Calculated properties

Task: estimate the r²SCAN+rVV10//rev-vdW-DF2 result for the reaction Ru(hfac)2* + O* → Ru(hfac)* + CF3C(O)2CHC(CF3)O* on Ru(0001) (hfac: hexafluoroacetylacetonate) (remark: the same calculation in rev-vdW-DF2 missed its lab check; close to its periodic image, so may depend on the cell's size; only an estimate, as no saddle converged).
Answer: activation barrier from the separately adsorbed reactants 3.46 eV

Task: estimate the r²SCAN+rVV10//rev-vdW-DF2 result for the reaction AlH3I* + TiI3* → TiHI3* + AlH2I* on Al-terminated γ-TiAl(110) (remark: the same calculation in rev-vdW-DF2 missed its lab check; a bond is so stretched that an adsorbate may be little more than its pieces; the saddle is only one stage's, and another may be higher; DFT didn't follow the whole path; the slab's lower magnetic state isn't used).
Answer: activation barrier from the separately adsorbed reactants 0.23 eV

Task: estimate the RPBE//rev-vdW-DF2 result for the surface step CH₃CNCH* + O* → CH₂CNCH* + OH* on the (111) face of iridium.
Answer: activation barrier from the separately adsorbed reactants 1.19 eV

Q: What does optB88-vdW//rev-vdW-DF2 give for the surface step N(CH₃)₂* + O* → CH₃NCH₂* + OH* on the (111) face of copper (remark: the same calculation in rev-vdW-DF2 missed its lab check)?
A: The activation barrier from the separately adsorbed reactants is 0.80 eV.

Task: estimate the r²SCAN+rVV10//rev-vdW-DF2 result for the surface step MoO₂(C₂H₅)I* + H* → MoO₂I* + C₂H₆* on the (110) face of molybdenum (remark: the same calculation in rev-vdW-DF2 missed its lab check; only an estimate, as no saddle converged).
Answer: activation barrier from the separately adsorbed reactants 1.09 eV

Task: estimate the optB88-vdW//rev-vdW-DF2 result for the reaction Me-amd* + HI* → HMe-amd* + I* on Rh(111) (HMe-amd: N,N'-dimethylacetamidine, Me-amd: N,N'-dimethylacetamidinate) (remark: the same calculation in rev-vdW-DF2 missed its lab check).
Answer: activation barrier from the separately adsorbed reactants 0.23 eV

Task: estimate the optB88-vdW//rev-vdW-DF2 result for the reaction MoCp2* + H* → Mo(Cp)* + CpH* on Mo/Si-terminated tetragonal MoSi2(110) (remark: the same calculation in rev-vdW-DF2 missed its lab check; the saddle is only one stage's, and another may be higher; DFT didn't follow the whole path).
Answer: activation barrier from the separately adsorbed reactants 1.33 eV

Task: estimate the r²SCAN+rVV10//rev-vdW-DF2 result for the surface step CH₂NC(CH₃)NC* + O* → CHNC(CH₃)NC* + OH* on the (0001) face of cobalt (remark: the same calculation in rev-vdW-DF2 missed its lab check; its magnetic state may differ from rev-vdW-DF2's).
Answer: activation barrier from the separately adsorbed reactants 1.00 eV

Q: What does r²SCAN+rVV10//rev-vdW-DF2 give for adsorbed RuCl₂(CO)₃ + adsorbed Al → adsorbed RuCl(CO)₃ + adsorbed AlCl on Al-terminated RuAl(100) (remark: the same calculation in rev-vdW-DF2 missed its lab check; a lower minimum lies just before the saddle; the top lies below the separated reactants or products)?
A: The activation barrier from the separately adsorbed reactants is -0.05 eV.

Task: estimate the r²SCAN+rVV10//rev-vdW-DF2 result for the surface step WCl₅* + Al* → WCl₄* + AlCl* on the (110) face of tungsten (remark: the same calculation in rev-vdW-DF2 missed its lab check; only an estimate, as no saddle converged).
Answer: activation barrier from the separately adsorbed reactants 0.18 eV

Task: estimate the RPBE//rev-vdW-DF2 result for the AlH(CH₃)₂Cl + Rh(CO)₂ → Rh(CH₃)(CO)₂ + AlH(CH₃)Cl reaction with all species adsorbed on Al/Rh-terminated RhAl(110) (remark: a bond is so stretched that an adsorbate may be little more than its pieces; the barrier may be far too high, as the path may not begin at the reactant's lowest pose).
Answer: activation barrier from the separately adsorbed reactants 1.34 eV

Q: What does rev-vdW-DF2 give for the surface step CH₂NC(CH₃)NC* + O* → CHNC(CH₃)NC* + OH* on the (111) face of nickel (remark: this method missed its lab check)?
A: The activation barrier from the separately adsorbed reactants is 1.18 eV.

Task: estimate the RPBE//rev-vdW-DF2 result for the reaction Ta(N(CH3)2)5* + H* → Ta(N(CH3)2)4* + HN(CH3)2* on Al-terminated Al3Ta(110) (remark: the saddle is only one stage's, and another may be higher; a lower minimum lies just before the saddle; DFT didn't follow the whole path).
Answer: activation barrier from the separately adsorbed reactants 0.97 eV

Task: estimate the r²SCAN+rVV10//rev-vdW-DF2 result for H* + WF₆* → HF* + WF₅* on Si-terminated tetragonal WSi₂(112) (remark: the same calculation in rev-vdW-DF2 missed its lab check; only an estimate, as no saddle converged; further bonds break past the saddle).
Answer: activation barrier from the separately adsorbed reactants 1.71 eV